DFT results

Within PBEsol, tetragonal P42/nmc ZrO₂ with Sc substituting 12.5% of the cation sites and charge-compensating vacancies on 3.12% of the O sites (Zr₂₈Sc₄O₆₂ SQS supercell, one configuration, matched to the polar phase's (001) plane at 0% biaxial strain, own lowest-energy orientation) (remark: the same calculation in r2SCAN+rVV10 missed its lab check) is found to have a one third of the trace of the static dielectric tensor at fixed strain of 41.3, an ε⊥ at constant strain (4-fold axis in-plane) of 50.1, a lowest eigenvalue of the clamped static dielectric tensor of 21.8, an ε2^S (static, ε1^S ≤ ε2^S ≤ ε3^S, principal values) of 43.0 and a maximum principal static dielectric constant, strain-clamped of 59.0.

monoclinic P21/c HfO₂ co-doped with La (6.25%) and P (6.25%) on the cation sublattice (stress-free, Hf₂₈La₂P₂O₆₄ SQS supercell, one configuration) was studied in r2SCAN+rVV10, where its one third of the trace of the static dielectric tensor at fixed strain equals 18.3, its lowest eigenvalue of the clamped static dielectric tensor equals 15.3, its ε2^S (static, ε1^S ≤ ε2^S ≤ ε3^S, principal values) equals 17.5 and its maximum principal static dielectric constant, strain-clamped equals 21.9.

polar orthorhombic (Pca21) Hf₀.₅Zr₀.₅O₂ with Tm on 12.5% of the cation sites and compensating vacancies on 3.12% of the O sites (stress-free, Hf₁₄Zr₁₄Tm₄O₆₂ SQS supercell, one configuration) was studied in LDA, where its one third of the trace of the static dielectric tensor at fixed strain equals 24.9, its κ along the long axis a (static, fixed strain) equals 20.8, its clamped static relative permittivity along b equals 24.8 and its static dielectric constant along the polar c axis at fixed strain equals 29.2.

the Ruddlesden–Popper (RP) compound Ba₃Hf₂O₇ ((001) film at -2% biaxial strain, space group Ccce, the ideal Ruddlesden-Popper cell's axes a ≤ b, single domain at 0 K and fixed strain) was studied in LDA (remark: not checked against measurements), where its average total (electronic + ionic) dielectric constant equals 27.7, its total (electronic + ionic) out-of-plane dielectric constant equals 23.9, its static κ along the a axis equals 29.6, its static dielectric constant along b equals 29.6 and its static dielectric tensor component εcc equals 23.9.